First-principles data

NaBi (P4/mmm), (101) surface, 11.3 Å film by DFT-PBE (remark: doubtful) → N(E) within ~0.2 eV of EF 0.483 states/eV per atom
L12 TiPt3 (Pm-3m, #221) by DFT-PBE (remark: doubtful) → N(E) within ~0.2 eV of EF 0.390 states/eV per atom
ordered NiGe0.5Si0.5 (Pmc21, #26) by DFT (LDA) → N(E) within ~0.2 eV of EF 0.309 states/eV per atom
Cr3Si (Fm-3m) by DFT-PBE (remark: doubtful) → N(E) within ~0.2 eV of EF 0.690 states/eV per atom, mean carrier speed at the Fermi energy 2.700 10⁵ m/s, spin polarisation in the vicinity of the Fermi level -23.21 %, largest atomic spin magnetic moment 1.314 Bohr magnetons
TiGeSb (P4/nmm, #129), (100)-oriented surface, 9.2 Å film by DFT-PBE → N(E) within ~0.2 eV of EF 0.733 states/eV per atom
Ta2NbP3 (Amm2), (010) surface, 8.2 Å film by DFT (r2SCAN) (remark: doubtful: the cell's symmetry or starting geometry may have kept it from a lower structure) → N(E) within ~0.2 eV of EF 0.417 states/eV per atom
LaY3P4 (I4/mmm, #139) by DFT-PBE → N(E) within ~0.2 eV of EF 0.099 states/eV per atom
PtGe2, (100) film, about 12 Å thick, with Pb for the outermost Ge by rev-vdW-DF2 → N(E) within ~0.2 eV of EF 0.527 states/eV per atom
face-centered cubic Co, (110)-oriented surface, 8.7 Å film by DFT-PBE → N(E) within ~0.2 eV of EF 1.146 states/eV per atom, spin polarisation in the vicinity of the Fermi level -73.36 %, largest atomic spin magnetic moment 1.880 Bohr magnetons
δ-AuSn, (11-20)-oriented surface, 4.3 Å film by DFT (LDA) → N(E) within ~0.2 eV of EF 0.428 states/eV per atom
SnCuO2 (P4mm, #99), 2D sheet, 3 layers by PBE+U (remark: doubtful) → N(E) within ~0.2 eV of EF 0.315 states/eV per atom
Hf2Te3S3 (Pm), sheet, 3 layers by r2SCAN+rVV10 → N(E) within ~0.2 eV of EF 0.149 states/eV per atom
TaNb2CN2 (Immm), (001) surface, 9.5 Å film by DFT-PBE (remark: doubtful) → N(E) within ~0.2 eV of EF 0.560 states/eV per atom
ZrSeTe (P3m1, #156), 2D sheet, 1 layer by LDA (VWN) → N(E) within ~0.2 eV of EF 0.273 states/eV per atom
IrCoAl2 (Fm-3m) by DFT-PBEsol → N(E) within ~0.2 eV of EF 0.399 states/eV per atom, mean carrier speed at the Fermi energy 3.472 10⁵ m/s
LiAgH3 (R3c, #161), (11-20)-oriented surface, 10.0 Å film by DFT-PBE → N(E) within ~0.2 eV of EF 0.066 states/eV per atom